DFT results

* bare amorphous HfO2, reacted H2S (split into SH (on Hf) and H (on O)), coverage 0.84 per nm²: r²SCAN on r²SCAN+rVV10 geometries (remark: one small patch, and a learned potential made the glass; other products may be lower) shift of the vacuum level by the adsorbate (relative to the adsorbate-free surface) 0.13 eV
* hydroxylated α-quartz SiO2(0001) (9.7 geminal OH/nm²), reacted Al(NMe2)3 (turned into C6H20AlN3 (with H2 from the slab, on O)), 0.70 nm⁻² coverage: r²SCAN on r²SCAN+rVV10 geometries (remark: other products may be lower) shift of the vacuum level by the adsorbate (relative to the adsorbate-free surface) -1.52 eV
* Ge(100)-(2×1):H with H–Ge–Ge–H dimers, reacted ClF3 (split into ClF (on H) and 2 × F (on Ge)), 0.78 nm⁻² coverage: r²SCAN on r²SCAN+rVV10 geometries (remark: other products may be lower) shift of the vacuum level by the adsorbate (relative to the adsorbate-free surface) 0.95 eV
* bare TiO2 rutile (110) surface, reacted HCOOH (split into CHO2 (on Ti) and H (on O)), 0.87 nm⁻² coverage: r²SCAN on r²SCAN+rVV10 geometries (remark: other products may be lower) shift of the vacuum level by the adsorbate (relative to the adsorbate-free surface) -0.62 eV
* Si0.5Ge0.5(100)-2×1 with 1 ML of Cl (one on every dimer atom), reacted AlMe3 (split into C2H6AlCl (with Cl from the slab, on Cl) and CH3 (on Si)), 0.82 nm⁻² coverage: r²SCAN on r²SCAN+rVV10 geometries (remark: one random arrangement of the alloy; other products may be lower) shift of the vacuum level by the adsorbate (relative to the adsorbate-free surface) -0.27 eV
* adsorbate-free β-Si3N4(0001), reacted NF3 (split into N (on N) and 3 × F (on Si)), 0.67 nm⁻² coverage: r²SCAN on r²SCAN+rVV10 geometries (remark: the surface is metastable, as it has a lower form; other products may be lower) shift of the vacuum level by the adsorbate (relative to the adsorbate-free surface) 0.33 eV
* hydroxylated wurtzite ZnO(0001), with 5.6 bridging OH per nm², reacted SiHMe3 (split into C3H9Si (on O) and H (on Zn)), coverage 0.92 per nm²: r²SCAN on r²SCAN+rVV10 geometries (remark: the slab has an unscreened polarization field; other products may be lower) shift of the vacuum level by the adsorbate (relative to the adsorbate-free surface) 1.43 eV
* hydroxylated alpha-phase Al2O3 (0001) with 15.3 × 10¹⁴ bridging OH groups per cm², intact adsorbed Ta(NtBu)(NMe2)3, 0.73 nm⁻² coverage: r²SCAN on r²SCAN+rVV10 geometries shift of the vacuum level by the adsorbate (relative to the adsorbate-free surface) 0.22 eV
* hydroxylated β-Ga2O3(010) surface with 5.8 terminal and 5.8 bridging OH groups per nm², adsorbed product of the step O-H* + GaEt3 → O-GaEt2* + C2H6, 0.73 nm⁻² coverage: r²SCAN on r²SCAN+rVV10 geometries (remark: the product may have lower forms) shift of the vacuum level by the adsorbate (relative to the adsorbate-free surface) -0.14 eV
* Si(100)-(2×1), with one F on each dimer atom, reacted ZrCp(NMe2)3 (split into C9H17FN2Zr (with F from the slab, on F) and C2H6N (on Si)), coverage 0.85 per nm²: r²SCAN on r²SCAN+rVV10 geometries (remark: other products may be lower) shift of the vacuum level by the adsorbate (relative to the adsorbate-free surface) -1.24 eV
* clean monoclinic ZrO2(-111) slab, intact adsorbed SiF4, 0.75 nm⁻² coverage: r²SCAN on r²SCAN+rVV10 geometries (remark: at best metastable, as a reacted form is lower) shift of the vacuum level by the adsorbate (relative to the adsorbate-free surface) 0.68 eV
* bare MgO(100), intact adsorbed SiH2(NEt2)2, coverage 0.57 per nm²: r²SCAN on r²SCAN+rVV10 geometries shift of the vacuum level by the adsorbate (relative to the adsorbate-free surface) -0.02 eV
* clean InP(110), adsorbed atomic O, 0.68 nm⁻² coverage: r²SCAN on r²SCAN+rVV10 geometries shift of the vacuum level by the adsorbate (relative to the adsorbate-free surface) 0.25 eV
* hydroxyl-terminated bixbyite Y2O3(111) with 3.1 bridging OH groups per square nanometer, reacted hexafluoroacetylacetone (enol) (split into C5HF6O2 (on Y) and H (on O)), 0.52 nm⁻² coverage: r²SCAN on r²SCAN+rVV10 geometries (remark: other products may be lower) shift of the vacuum level by the adsorbate (relative to the adsorbate-free surface) 0.39 eV